Computed values

Formula & Space group & Method & Remark & Energy per atom referenced to the Ama2 structure [meV per atom] \\
\hline
B2 W$_{0.5}$Mo$_{0.5}$ & Pm$\bar{3}$m, no. 221 & PBEsol & doubtful: it includes the strain energy of another functional's geometry & -96.20 \\
rutile-type SiO$_2$ & - & non-SCC DFTB (tight binding) & - & 162.8 \\